{"compound": "Al2SeSCl2", "space_group": "No. 6", "method": "B3LYP", "remark": "doubtful: it includes the strain energy of another functional's geometry", "mixing energy relative to AlSCl and AlSeCl in the P3m1 structure [meV/atom]": 2.511}